Simulation summary

CaCuO2 (Cmmm), at 16 GPa
functional: r²SCAN
average volume per atom: 10.5 Å^3/atom

Cs$_2$LiBiCl$_6$ (Fm-3m), in the Cs$_2$LiInCl$_6$ lattice
functional: GGA-PBEsol
mean NN distance: 2.705 Å
average nearest-neighbor distance at the 6-coordinate Bi site: 2.655 Å